DFT results

monoclinic hafnia, nitrogen–copper defect pair (N_O–Cuᵢ), charge -1, spin 1/2, on the O site with 4 Hf at a mean 2.20 Å, about C1 symmetry, nucleus: Hf with 7 O at 2.09 to 2.24 Å and 1 Cu at 2.72 Å, 2.72 Å from the atom with the most spin / DD-PBE0 on HSE06 geometries (remark: hardly checked against measurements for such a metal; this charge is never the stable one; the orbital term is left out, and may be large; the isotropic part lacks core polarization) / isotropic hyperfine coupling constant of ¹⁷⁷Hf -3.01 MHz / ¹⁷⁷Hf anisotropic hyperfine parameter b (A∥ = a + 2b) 3.83 MHz
ordered Hf₀.₅Zr₀.₅O₂ in Pc, #7, nitrogen–tungsten defect pair (NO–WHf), polar orthorhombic phase, Hf and Zr in alternate (001) planes, charge -1, spin 1, on the O site with 2 Hf and 2 Zr at a mean 2.19 Å, about C1 symmetry, nucleus: Hf with 7 O at 2.05 to 2.27 Å, 3.53 Å from the atom with the most spin / HSE06 hybrid DFT (remark: hardly checked against measurements for such a metal; the isotropic part lacks core polarization) / isotropic hyperfine coupling constant of ¹⁷⁷Hf 4.76 MHz / ¹⁷⁷Hf anisotropic hyperfine parameter b (A∥ = a + 2b) 0.29 MHz